Computed values

Task: estimate the r2SCAN result for an O atom (bonded to 3 Ga; 2.92 Å from the defect) at an O vacancy (charge 0; the missing O was bonded to 3 Ga; nearest metals Ga at 1.5 Å, Ga at 1.6 Å, Ga at 2.1 Å, Ga at 3.6 Å and Ga at 3.7 Å) in amorphous GaZnO_x (Ga/Zn = 5/1) (remark: such values missed their lab check; a learned potential made the glass).
Answer: oxygen-17 quadrupolar coupling C_Q 3.98 MHz and electric field gradient asymmetry parameter 0.71

Q: What does HSE06 on r2SCAN geometries give for an O atom (bonded to 2 In and 1 Ga; to 3 In and 1 Ga without the defect; 2.52 Å from the defect) at interstitial H (charge -1; as a hydroxyl; nearest metals In at 2.4 Å, In at 2.5 Å, In at 2.5 Å, In at 2.6 Å and Ga at 3.0 Å) in amorphous InGaO_x (In/Ga = 2/1) (remark: such values missed their lab check; a learned potential made the glass; metals trap two of the electrons, and in HSE06 such forms are almost never as stable as charge +1; includes a lasting rearrangement of the glass; the sign means little, as η is near 1)?
A: The oxygen-17 quadrupolar coupling C_Q is 4.44 MHz.